Simulation summary

When the (001) Ni3CoFe surface in Cmcm (film thickness 3.5 Å) is calculated with HISS (remark: doubtful: the run may have ended in a false, metastable or unconverged electronic or spin state), the vacuum work function is 4.1 eV.
When a neutral vacant Se site (Va_Se) (site 2 of 2) in CrRbSe2 in R3m (simulation box of 28 atoms) is calculated with r2SCAN, the mean outward NN displacement Δr around the defect is 0.166 Å and the max. displacement of host atoms is 0.166 Å.
We ran PBEsol on Pb3SSeTe in P2_1/m and found that its orientationally averaged effective hole mass (harmonic average) is 0.432 mₑ, its G_VRH is 14.88 GPa, its aggregate Young's modulus Y (VRH) is 32.49 GPa, its isotropic Poisson ratio (VRH) is 0.091 and its speed of sound (longitudinal, polycrystalline) is 2.113 km/s.
We ran HSE06 on AlLiK2P2 in Ibam and found that its calculated VBM–CBM gap is 2.7 eV.